DFT results

[B2GP-PLYP-D3(BJ)//ωB97X-D3(BJ)] dissociation of GaH2Cl into GaHCl and H in the gas phase (remark: not checked against measurements): dissociation energy at 0 K = 3.25 eV
[r2SCAN] amorphous ternary oxide containing gallium and zinc in a mole ratio of 5 to 1, O atom (bonded to 3 Ga; 3.62 Å from the defect) at an O vacancy holding one H (charge +1; as H on metal; the missing O was bonded to 3 Ga; nearest metals Ga at 1.8 Å, Ga at 2.0 Å, Ga at 2.0 Å, Zn at 3.2 Å and Ga at 3.4 Å) (remark: such values missed their lab check; a learned potential made the glass; includes a lasting rearrangement of the glass): nuclear quadrupole coupling constant C_Q of ¹⁷O = 4.12 MHz, η (EFG) = 0.63
[RPBE ΔSCF on r2SCAN+rVV10 geometries] adsorbate-free W (110) facet, Ru atom (bonded to 6 C, and to 3 W of the surface) of intact adsorbed Ru(EtCp)2, surface concentration Γ = 0.88 nm⁻² (remark: not checked against measurements; partly dissociated, with a bond stretched by over 18%; less sure for a transition metal in a compound): core-level Ru 3d5/2 binding-energy shift (relative to Ru bonded to 10 C in gaseous Ru(EtCp)2, after adding the adsorbate-free surface's work function) = -0.93 eV
[r2SCAN] hexagonal carborundum in P63mc, #186, S substituting for C at the 90° C-core basal Shockley partial, 4H polytype, Burgers vector 1/3⟨1-100⟩, line along ⟨11-20⟩, glide plane (0001), core structure: glide set, with the double-period reconstruction, one defect per 12.3 Å of line (remark: not checked against measurements): Fermi level above the bulk VBM at which the defect at the core changes between charge states +2 and +1 = 0.65 eV, Fermi level above the bulk VBM at which the defect at the core changes between charge states +1 and 0 = 1.53 eV, charge transition level ε(+2/+1) in the bulk, relative to the VBM = 2.11 eV, charge transition level ε(+1/0) in the bulk, relative to the VBM = 2.38 eV
[r2SCAN] Ga2O3 (amorphous), O atom (bonded to 3 Ga; 3.29 Å from the defect) (the higher in shift of 2 such) at interstitial H (charge -1; as a hydroxyl; nearest metals Ga at 2.2 Å, Ga at 2.7 Å, Ga at 3.0 Å, Ga at 3.2 Å and Ga at 3.3 Å) (remark: not checked against measurements; a learned potential made the glass; metals trap two of the electrons, and in HSE06 such forms are almost never as stable as charge +1; includes a lasting rearrangement of the glass; without the cell's charged background, about 0.2 eV higher per unit of positive charge; with the core hole its sign may differ): initial-state oxygen 1s core-electron binding energy minus its mean value in the film without defects = -0.01 eV, initial-state contribution to the O 1s binding energy shift, referenced to the same atom with no defect present = 0.03 eV
[RPBE] MgO in Fm-3m, in shear on (001) along [110], other stresses relaxed (remark: the same calculation in r2SCAN missed its lab check): theoretical strength in shear τth (first local maximum of the Cauchy stress) = 20.5 GPa
[rev-vdW-DF2] Cu in place of one Ru atom 2.1 Å below the Ru(0001) surface (remark: this method missed its lab check on pure metals): substitution energy E_sub (Cu on the Ru site, elemental solid reference states) = 0.94 eV, segregation energy E_seg with respect to the same type of site at a depth of 4.2 Å (negative if this site is favoured) = 0.11 eV
[LAK on r2SCAN geometries] a-InGaZnO4 obtained at a quenching rate of 270 K ps⁻¹, O atom (bonded to 1 In and 2 Ga; 3.22 Å from the defect) (the higher in coupling of 2 such) at interstitial H (charge -1; as H on metal; nearest metals Zn at 1.7 Å, In at 1.9 Å, Ga at 2.9 Å, In at 3.1 Å and Ga at 3.5 Å) (remark: such values missed their lab check; a learned potential made the glass; usually not the lowest form at this charge; includes a lasting rearrangement of the glass): nuclear quadrupole coupling constant C_Q of ¹⁷O = 4.71 MHz
[r2SCAN] Ru-terminated CsCl-type RuAl(100) with a flat, clean surface, primitive surface cell (remark: not checked against measurements): electron interband reflection coefficient = 0.04
[optB88-vdW//rev-vdW-DF2] decomposition of surface-bound COH to surface-bound CO and hydrogen adatom on Mo(111) (remark: the same calculation in rev-vdW-DF2 missed its lab check): Ea from the adsorbed reactant = 0.41 eV
[RPBE + Boltzmann transport] ε-NiIn in P6/mmm (remark: the same calculation in r2SCAN missed its lab check): phonon-limited electrical resistivity along a at 373 K = 38.2 μΩ·cm, c-axis phonon-limited resistivity at 373 K = 5.64 μΩ·cm, orientationally averaged phonon-limited resistivity at 373 K = 13.1 μΩ·cm
[ωB97M-V//r2SCAN+rVV10] Ga(NMe2)3 adsorbed on hydroxylated wurtzite ZnO(0001), with 5.6 bridging OH per nm², coverage 0.92 per nm², intact (remark: not checked against measurements; the slab has an unscreened polarization field; counts from the monomer, though the vapour can be largely dimers; a bond of the surface opens): Ead (negative values indicate attraction to the surface) = -3.67 eV
[ωB97X-D3(BJ)] gaseous SiF3(dmae)⁺, doublet, rearranged, cation of: (2-dimethylaminoethoxy)trifluorosilane: net Hirshfeld charge on the Si atom = 0.66 e, least positive fluorine partial atomic charge (Hirshfeld) = -0.18 e, most positive Hirshfeld charge on a single F atom = -0.16 e, integrated spin density on the Si atom (Hirshfeld partitioning) = 0.00, Hirshfeld spin population on each F atom = 0.00
[PW6B95-D3(BJ)//ωB97X-D3(BJ)] oxidative addition (OA) of gaseous H2O to gaseous Rh(acac)(CO) giving gaseous RhH(acac)(OH)(CO), acac: acetylacetonate (remark: the same calculation in ωB97M-V missed its lab check on activation energies): 298 K activation enthalpy for the singlet channel measured from the separated-reactant asymptote = 17.7 kJ/mol
[rev-vdW-DF2//r2SCAN+rVV10] OH/H-terminated Si0.5Ge0.5(100) (OH on Si and H on Ge in each dimer, alternating sides of the row), etch step (*Ge)(*GeH)(*Si)Si(OH) + HCl(g) → (*Ge)(*GeH)(*Si)SiCl + H2O(g) (HCl replacing OH), scission of the 1.66 Å bond at the Si center initially coordinated by one O (1.66 Å), one Si (2.36 Å) and two Ge (2.40, 2.47 Å), 1.22 nm² cell (remark: not checked against measurements; one random arrangement of the alloy): energy of adsorption before reaction (negative = favourable) = -0.47 eV, energy of the separated products relative to the separated reactants = -0.26 eV, reaction energy from separated reactants to adsorbed products = -0.63 eV, E_des of the gaseous product = 0.37 eV
[transition-state theory on r2SCAN+rVV10] clean NiAl(110), reaction HfCl4 → HfCl3* + Cl* at a full inhibitor layer of aniline (bound by aniline → C6H6N* + ½ H2; 4.3 per nm²), supercell area 0.92 nm², p_gas = 10 Pa (remark: not checked against measurements; the inhibitors move aside, over an unknown barrier; the product can fall back, so it assumes a further step that takes 1 s; the top may be a constrained point on the way into the layer; with estimated vibrations): common logarithm of the net per-site reaction rate in s⁻¹ at 150 °C, competition from other reactions ignored = -18.1, common logarithm of the net per-site reaction rate in s⁻¹ at 250 °C, competition from other reactions ignored = -17.0, common logarithm of the net per-site reaction rate in s⁻¹ at 350 °C, competition from other reactions ignored = -16.3
[rev-vdW-DF2] SiH3SiH adsorbed on Si-terminated NiSi2(111): nearest surface Ni distance from adsorbate Si = 2.38 Å, shortest adsorbate-surface Si-Si bond length = 2.46 Å, d_max(Si-H) within the adsorbate = 1.51 Å, adsorbate Si–Si bond length = 2.34 Å
[PBEsol] polar orthorhombic (Pca21) ZrO2 with La on 6.25% of the cation sites and Ta on 6.25% of the cation sites, (001) film at +2% biaxial strain, one quasi-random Zr28La2Ta2O64 cell, single domain, axis 1 the long one and 3 along the polarization as counted from fluorite (remark: not checked against measurements): clamped-film piezoelectric coefficient d33,f along the film normal = -7.75 pm/V
[r2SCAN+rVV10//rev-vdW-DF2] reaction Al(Cp)* → Al* + (Cp)* on Al/Ir-terminated IrAl(110) (remark: this method puts whole depositions too far uphill): ΔE_rxn (species adsorbed separately) = 0.56 eV
[r2SCAN+rVV10] polar orthorhombic (Pca21) Hf0.5Zr0.5O2 with Al on 6.25% of the cation sites and compensating vacancies on 1.56% of the O sites, (001) film at -3% biaxial strain, one quasi-random Hf15Zr15Al2O63 cell, single domain, axis 1 the long one and 3 along the polarization as counted from fluorite (remark: not checked against measurements): piezoelectric stress constant e33 = -0.21 C/m², piezoelectric stress constant e31 = -0.34 C/m², piezoelectric stress constant e32 = -1.61 C/m², piezoelectric stress constant e15 = 0.06 C/m², piezoelectric stress constant e24 = 1.01 C/m²
[r2SCAN+rVV10//rev-vdW-DF2] O2* → 2 O* on EtCp-precovered Ir(111) (1.2 EtCp/nm²), surface cell area 1.61 nm² (remark: the same calculation in rev-vdW-DF2 missed its lab check on clean surfaces' barriers): Ea from the adsorbed reactant = 0.38 eV, Ea of the reverse step, with the products adsorbed apart as the reference = 2.75 eV
[B2GP-PLYP-D3(BJ)//ωB97X-D3(BJ)] gas-phase dissociative ionization e⁻ + BBr3(py) → BBr2(py) + Br⁺ + 2 e⁻, py: pyridine (remark: not checked against measurements; spin-contaminated): 0 K thermochemical limit for the reaction = 14.78 eV
[r2SCAN+rVV10] amorphous phase of HfSiO4, reaction Hf-O + NH3 → Hf-NH2 + H-O of one molecule with one Hf-O bond, one 1.97 Å bond screened for low saddle-point and product energies, nearest neighbours 6 O for the attacked Hf and 2 Hf for the leaving O, whose bond angle is 107° (remark: this method missed its lab check on reaction energies; a learned potential made the glass; other bonds change too; the search is unsure in glasses with a metal; the attacked bond doesn't fully break): energy of reaction from the separated gas molecule and glass, negative when energetically favored = -1.11 eV
[r2SCAN ΔSCF on r2SCAN+rVV10 geometries] amorphous HfO2 with 6.7 OH groups/nm², C atom (bonded to H and 2 C; one of 5 alike) of intact adsorbed benzaldehyde, surface concentration Γ = 0.84 nm⁻² (remark: not checked against measurements; one small patch, and a learned potential made the glass; less sure, as electrons probably drifted into a level that the hole pulls down): core-level C 1s binding-energy shift (relative to C bonded to H and 2 C in gaseous benzaldehyde, 1.38 and 1.40 Å from its heavy neighbours) = -0.63 eV, final-state (screening) part of the C 1s shift (relative to C bonded to H and 2 C in gaseous benzaldehyde, 1.38 and 1.40 Å from its heavy neighbours) = -1.13 eV